YSe₂S (No. 63) by r2SCAN+rVV10 (remark: metallic, and in good metals electrons carry most of the heat) → bulk-to-shear modulus ratio 1.78, P-wave velocity V_P 4.47 km/s, transverse elastic wave velocity v_t 2.53 km/s, average sound speed v_avg 2.81 km/s, θ_Debye 300 K, theoretical minimum κ_L 0.68 W/mK
Mg₂Pt₃As (No. 166) by DFT-r2SCAN (remark: metallic, and in good metals electrons carry most of the heat) → bulk-to-shear modulus ratio 2.55, P-wave velocity V_P 4.46 km/s, transverse elastic wave velocity v_t 2.26 km/s, average sound speed v_avg 2.54 km/s, θ_Debye 295 K, theoretical minimum κ_L 0.76 W/mK
MgCr₂Te₄ (No. 227) by r2SCAN+rVV10 → bulk-to-shear modulus ratio 2.49, P-wave velocity V_P 3.92 km/s, transverse elastic wave velocity v_t 2.00 km/s, average sound speed v_avg 2.24 km/s, θ_Debye 221 K, theoretical minimum κ_L 0.48 W/mK
TaW₈ (No. 139) by DFT-r2SCAN (remark: metallic, and in good metals electrons carry most of the heat) → bulk-to-shear modulus ratio 2.06, P-wave velocity V_P 5.16 km/s, transverse elastic wave velocity v_t 2.80 km/s, average sound speed v_avg 3.13 km/s, θ_Debye 369 K, theoretical minimum κ_L 0.94 W/mK
ordered Ta₀.₅Nb₀.₅O₂ (No. 109) by DFT-r2SCAN → bulk-to-shear modulus ratio 2.96, P-wave velocity V_P 6.96 km/s, transverse elastic wave velocity v_t 3.36 km/s, average sound speed v_avg 3.78 km/s, θ_Debye 494 K, theoretical minimum κ_L 1.5 W/mK
C₁₈H₁₂F₄MnN₂O₆ (No. 2) by r2SCAN+rVV10 → bulk-to-shear modulus ratio 2.67, P-wave velocity V_P 4.52 km/s, transverse elastic wave velocity v_t 2.26 km/s, average sound speed v_avg 2.53 km/s, θ_Debye 354 K, theoretical minimum κ_L 1.1 W/mK
Ca₂GeSe₃ (No. 71) by r2SCAN+rVV10 → bulk-to-shear modulus ratio 1.56, P-wave velocity V_P 4.91 km/s, transverse elastic wave velocity v_t 2.89 km/s, average sound speed v_avg 3.20 km/s, θ_Debye 327 K, theoretical minimum κ_L 0.70 W/mK
LaAsSe (No. 11) by r2SCAN+rVV10 (remark: metallic, and in good metals electrons carry most of the heat) → bulk-to-shear modulus ratio 1.65, P-wave velocity V_P 4.52 km/s, transverse elastic wave velocity v_t 2.62 km/s, average sound speed v_avg 2.90 km/s, θ_Debye 294 K, theoretical minimum κ_L 0.63 W/mK
Sc₃NiRh₂Ga₃ (No. 189) by DFT-r2SCAN (remark: metallic, and in good metals electrons carry most of the heat) → bulk-to-shear modulus ratio 4.08, P-wave velocity V_P 4.97 km/s, transverse elastic wave velocity v_t 2.14 km/s, average sound speed v_avg 2.41 km/s, θ_Debye 284 K, theoretical minimum κ_L 0.80 W/mK
YAuAl₄Si₂ (No. 166) by DFT-r2SCAN (remark: metallic, and in good metals electrons carry most of the heat) → bulk-to-shear modulus ratio 1.71, P-wave velocity V_P 5.91 km/s, transverse elastic wave velocity v_t 3.39 km/s, average sound speed v_avg 3.77 km/s, θ_Debye 417 K, theoretical minimum κ_L 0.98 W/mK
Sc₁₂Co₆Te (No. 204) by DFT-r2SCAN (remark: metallic, and in good metals electrons carry most of the heat) → bulk-to-shear modulus ratio 2.24, P-wave velocity V_P 5.16 km/s, transverse elastic wave velocity v_t 2.73 km/s, average sound speed v_avg 3.05 km/s, θ_Debye 339 K, theoretical minimum κ_L 0.82 W/mK
BaNi₆B₄ (No. 164) by DFT-r2SCAN (remark: metallic, and in good metals electrons carry most of the heat) → bulk-to-shear modulus ratio 3.56, P-wave velocity V_P 5.80 km/s, transverse elastic wave velocity v_t 2.62 km/s, average sound speed v_avg 2.96 km/s, θ_Debye 381 K, theoretical minimum κ_L 1.2 W/mK
YScNi₂B₂C₂ (No. 99) by DFT-r2SCAN (remark: metallic, and in good metals electrons carry most of the heat) → bulk-to-shear modulus ratio 1.93, P-wave velocity V_P 7.41 km/s, transverse elastic wave velocity v_t 4.11 km/s, average sound speed v_avg 4.57 km/s, θ_Debye 606 K, theoretical minimum κ_L 1.7 W/mK
Y2Si2O7 (Pnma) by DFT-r2SCAN → bulk-to-shear modulus ratio 1.80, P-wave velocity V_P 7.15 km/s, transverse elastic wave velocity v_t 4.04 km/s, average sound speed v_avg 4.49 km/s, θ_Debye 572 K, theoretical minimum κ_L 1.6 W/mK
Ti₃Nb₂Rh₂ (No. 139) by DFT-r2SCAN (remark: metallic, and in good metals electrons carry most of the heat) → bulk-to-shear modulus ratio 3.16, P-wave velocity V_P 5.64 km/s, transverse elastic wave velocity v_t 2.66 km/s, average sound speed v_avg 3.00 km/s, θ_Debye 355 K, theoretical minimum κ_L 0.97 W/mK
YMg₄ (No. 87) by DFT-r2SCAN (remark: metallic, and in good metals electrons carry most of the heat) → bulk-to-shear modulus ratio 2.37, P-wave velocity V_P 5.00 km/s, transverse elastic wave velocity v_t 2.60 km/s, average sound speed v_avg 2.91 km/s, θ_Debye 297 K, theoretical minimum κ_L 0.67 W/mK